Calculated properties

F-43m phase of BAs with Mg-for-B substitution at 3.12% of the B positions (doping level 1.1×10²¹ cm⁻³), neutral dopants on a regular lattice, r2SCAN cell of the dopant-free crystal, SOC off; LAK on r2SCAN geometries (remark: not checked against measurements); ratio of free-hole concentration to dopant concentration 1
the reaction AlCl3* → AlCl2* + Cl* on Al/Ir-terminated IrAl(110) precovered with 2.9 PF3 per nm², 1.02 nm² cell; harmonic transition-state theory on rev-vdW-DF2 (remark: this method missed its lab check on clean surfaces' barriers; may be too fast, as any rise to the separated fragments isn't counted); decadic logarithm of the forward rate coefficient in s⁻¹ at 200 °C 9.5; decadic logarithm of the forward rate coefficient in s⁻¹ at 300 °C 10.1; decadic logarithm of the forward rate coefficient in s⁻¹ at 400 °C 10.6; decadic logarithm of the reactive sticking coefficient at 300 °C in the absence of blocking by the layer 0.0
the aqueous cleavage of the Si-Cl bond of SiH3-Cl by HF, 3 further explicit waters, etchant at 1 mol/L, associative path; DLPNO-CCSD(T)/CBS//B3LYP-D4 plus ωB97M-V/SMD solvation (remark: this method missed its lab check); Gibbs free energy of activation ΔG‡ at 25 °C for the greatest climb from the reactants or any previously reached minimum 35.3 kJ/mol; log10(k_Eyring/s⁻¹) per bond at 25 °C with 1 mol/L etchant 6.6
amorphous In-Ga-Zn oxide (In:Ga:Zn = 3:1:2), O atom (neighbours Zn at 1.87 Å (which has 4 O), Zn at 1.93 Å (4 O), Zn at 1.93 Å (4 O), In at 2.29 Å (4 O); 2.53 Å from the defect) at an O vacancy with one H 2.8 Å away (charge -1; as H on metal; the missing O was bonded to 1 In, 1 Ga and 2 Zn; the metals nearest to the vacant site are Ga at 1.5 Å, In at 1.8 Å, Zn at 2.7 Å, Zn at 2.9 Å and Zn at 3.0 Å); HSE06 on r2SCAN geometries (remark: such values missed their lab check; a learned potential made the glass; it may ionize in a larger cell; metals trap two of the electrons, and in HSE06 such forms are almost never as stable as charge +1); NQCC C_Q for ¹⁷O 1.79 MHz; EFG asymmetry parameter η 0.45